DFT results

According to r²SCAN+rVV10 shifted to the HSE06 gap, BeAgKCl4 [P2_1/m] has a RI at 589 nm (along b) of 1.74, a refractive index at 589 nm at 45° to the c axis of 1.75 and a RI at 589 nm (vibration direction 28° from a) of 1.77.

According to r²SCAN+rVV10 shifted to the HSE06 gap, ErMo(CN)8·4H2O [P4/nmm] has a n_⊥c (λ = 589 nm) of 1.77 and a c-axis refractive index at 589 nm of 1.73.

According to r²SCAN+rVV10 shifted to the HSE06 gap, C4H6CdClN2O4P [P-1] has a refractive index at 589 nm at 53° to the c axis of 1.65, a refractive index at 589 nm in a direction 54° from the b axis of 1.82 and a refractive index at 589 nm at 37° to the c axis of 1.91.

According to r²SCAN+rVV10 shifted to the HSE06 gap, RbCsSiSe3 [C2/m] has a RI at 589 nm (along b) of 2.01, a RI at 589 nm (vibration direction 14° from a) of 2.13 and a refractive index at 589 nm at 46° to the c axis of 2.16.

According to r²SCAN+rVV10 shifted to the HSE06 gap, RhTlCsCl6 [P312] has a n_⊥c (λ = 589 nm) of 0.23 and a c-axis refractive index at 589 nm of 1.98.

At the r²SCAN shifted to the HSE06 gap level, Ba4AlNbO8 [P21/c] shows a RI at 589 nm (along a) of 1.96, a RI at 589 nm (along b) of 1.98 and a refractive index at 589 nm normal to the ab plane of 1.99.

According to r²SCAN+rVV10 shifted to the HSE06 gap, C8H8B2F4 [P21/c] has a refractive index at 589 nm at 32° to the c axis of 1.66, a RI at 589 nm (along b) of 1.77 and a RI at 589 nm (vibration direction 44° from a) of 1.84.

According to r²SCAN+rVV10 shifted to the HSE06 gap, SrTe3S6 [Cmc2_1] has a RI at 589 nm (along a) of 5.03, a RI at 589 nm (along b) of 3.77 and a c-axis refractive index at 589 nm of 4.16.

According to r²SCAN+rVV10 shifted to the HSE06 gap, CaRb2CsCl5 [Immm] has a RI at 589 nm (along a) of 1.61, a RI at 589 nm (along b) of 1.59 and a c-axis refractive index at 589 nm of 1.61.

According to r²SCAN+rVV10 shifted to the HSE06 gap, WO2F2 [Pmc2_1] has a RI at 589 nm (along a) of 1.60, a RI at 589 nm (along b) of 1.79 and a c-axis refractive index at 589 nm of 1.80.

At the r²SCAN+rVV10 shifted to the HSE06 gap level, Ag(C6H6N4)(PF6) [P-1] shows a refractive index at 589 nm at 39° to the c axis of 1.51, a refractive index at 589 nm at 51° to the c axis of 1.75 and a refractive index at 589 nm in a direction 30° from the b axis of 1.84.

At the r²SCAN+U shifted to the HSE06 gap level, CoP4O12 [P-1] shows a refractive index at 589 nm at 47° to the c axis of 1.71, a refractive index at 589 nm in a direction 45° from the b axis of 1.80 and a refractive index at 589 nm at 45° to the c axis of 3.01.

At the r²SCAN shifted to the HSE06 gap level, PdZnAgF6 [C2/c] shows a RI at 589 nm (along b) of 2.51, a RI at 589 nm (vibration direction 12° from a) of 2.18 and a refractive index at 589 nm at 12° to the c axis of 2.69.

According to r²SCAN+rVV10 shifted to the HSE06 gap, Ti(SO4)2·2H2O [P2_1/c] has a RI at 589 nm (along b) of 1.76, a refractive index at 589 nm nearly normal to the bc plane of 1.80 and a refractive index at 589 nm at 3° to the c axis of 1.84.

According to r²SCAN+rVV10 shifted to the HSE06 gap, C9H13ClCuN2O3 [P21] has a RI at 589 nm (vibration direction 30° from a) of 1.55, a RI at 589 nm (along b) of 1.78 and a refractive index at 589 nm at 27° to the c axis of 1.78.

At the r²SCAN+U shifted to the HSE06 gap level, V5Ti3MgO16 [P1] shows a refractive index at 589 nm in a direction 36° from the b axis of 1.56, a refractive index at 589 nm at 37° to the c axis of 1.93 and a RI at 589 nm (vibration direction 40° from a) of 1.94.

At the r²SCAN+U shifted to the HSE06 gap level, ULiRbBr6 [P-31c] shows a n_⊥c (λ = 589 nm) of 1.76 and a c-axis refractive index at 589 nm of 1.74.

According to r²SCAN+U shifted to the HSE06 gap, Mo3Ca2O8 [P-1] has a refractive index at 589 nm at 26° to the c axis of 2.08, a RI at 589 nm (vibration direction 7° from a) of 2.28 and a refractive index at 589 nm in a direction 15° from the b axis of 2.64.

According to r²SCAN+rVV10 shifted to the HSE06 gap, In4BaSe7 [Pmn2_1] has a RI at 589 nm (along a) of 3.00, a RI at 589 nm (along b) of 3.00 and a c-axis refractive index at 589 nm of 2.71.

According to r²SCAN shifted to the HSE06 gap, ReKF6 [R-3m] has a n_⊥c (λ = 589 nm) of 1.47 and a c-axis refractive index at 589 nm of 1.52.

According to r²SCAN+rVV10 shifted to the HSE06 gap, MnYCsSe3 [Cmcm] has a RI at 589 nm (along a) of 2.44, a RI at 589 nm (along b) of 2.25 and a c-axis refractive index at 589 nm of 2.49.

According to r²SCAN+rVV10 shifted to the HSE06 gap, Ra2OBrF [P3m1] has a n_⊥c (λ = 589 nm) of 1.80 and a c-axis refractive index at 589 nm of 1.83.

At the r²SCAN+rVV10 shifted to the HSE06 gap level, C4H8N16O2 [P-1] shows a refractive index at 589 nm at 21° to the c axis of 1.58, a refractive index at 589 nm in a direction 56° from the b axis of 2.02 and a RI at 589 nm (vibration direction 26° from a) of 2.94.

At the r²SCAN shifted to the HSE06 gap level, BaInF5 [C2/c] shows a refractive index at 589 nm at 3° to the c axis of 1.43, a RI at 589 nm (along b) of 1.43 and a refractive index at 589 nm nearly normal to the bc plane of 1.44.